Na2AuAs [Cmcm] | PBE+D3 | volume: 22.4 Å³/atom
rhombohedral Li2HCl(11-20) [R-3m, No. 166], 8.3 Å thick | PBE | E_vac − E_VBM: 5.45 eV
rhombohedral ordered Na0.5Li0.5MoO3 [R32, No. 155] | PET-MAD-S 1.6 (machine-learned potential) | bulk modulus: 134 GPa
alpha-quartz GeO2 [P3121], (0001) surface, 7.5 Å film | HSE06@PBE | E_vac − E_VBM: 9.58 eV
rhombohedral ordered Ge0.75Si0.25(11-20) [R3m, No. 160], 9.8 Å slab, dangling bonds saturated with H | HSE06@PBE | calculated lowest direct bandgap: 1.605 eV
cubic HfOS(001) [P2_13, No. 198], 5.7 Å thick | PW91 | E_vac − E_VBM: 5.74 eV
Ni2AuSn, (110) film, about 9 Å thick, with Bi for the outermost Sn | PBEsol | workfunction: 4.48 eV
CuAlTe2 [I-42d], (110) surface, 6.5 Å film | PBE | CBM depth below vacuum: 4.85 eV
rhombohedral Ti2Te2P [R-3m, No. 166] | PBE+D3(BJ) | mean density of states in a window of roughly ±0.2 eV centred on EF: 0.456 states/eV per atom
In4SbAsP2 [P-42m] | LDA | maximum zone-centre phonon frequency ω_max of the modelled cell: 301.7 1/cm | ΔH_mix relative to In4AsP3 (P-43m) and In4Sb3As (P-43m): 26.45 meV per atom
B2 RuAl(110), 4.2 Å thick | PBEsol | mean density of states in a window of roughly ±0.2 eV centred on EF: 1.528 states/eV per atom
rhombohedral InAlSe3 [R3c, No. 161] | PET-OMat-S+D3(BJ) (machine-learned potential) | G_Hill: 27.61 GPa | modulus of elasticity (Hill average): 73.14 GPa | elastic constant C11: 116.8 GPa | elastic constant C12: 58.20 GPa | elastic constant C13: 43.08 GPa | elastic constant C33: 106.2 GPa